Within r2SCAN+rVV10, At₅K₄Tl (space group #139) is found to have a mean atoms-in-molecules (AIM) basin volume for K of 23.3 Å3, a mean atoms-in-molecules (AIM) basin volume for Tl of 35.1 Å3 and a mean atoms-in-molecules (AIM) basin volume for At of 65.9 Å3.